DFT results

formula  space group  functional  volume [Å³/atom]
Zn3S2Se  P-4m2  MACE-MPA-0 (machine-learned potential)  21.3